{"formula": "amorphous Hf-Sc-La-O (cation ratio Hf:Sc:La = 49:35:16)", "xc": "r2SCAN+rVV10", "remark": "a learned potential made the glass", "harmonic heat capacity (500 K) [J/(g K)]": 0.403, "harmonic heat capacity (600 K) [J/(g K)]": 0.416}